DFT results

zinc-blende MnSe (space group F-43m) | DFT (r2SCAN) | relative energy of the rock-salt form 40 meV per atom
MgPo (space group P6₃mc, No. 186) | DFT (r2SCAN) | relative energy of the rock-salt form 72 meV per atom